DFT results

1. MoIr3 (P63/mmc), platinum substituting for iridium (PtIr), substitution level 1/18: r2SCAN meta-GGA substitution energy E_sub 0.38 eV
2. Y6As2PS3 (P-1), C substituting for S (site 2 of 2), 1 in 9: DFT (PBEsol) substitution energy E_sub 3.55 eV
3. ordered Ag3In0.5Al0.5 (R-3), cadmium substituting for indium (CdIn), substitution level 1/4: DFT (PBEsol) substitution energy E_sub 0.10 eV
4. HfSTe (P-3m1), bismuth substituting for tellurium (BiTe), substitution level 1/8: optB88-vdW (remark: doubtful: it includes the strain energy of another functional's geometry) substitution energy E_sub 1.57 eV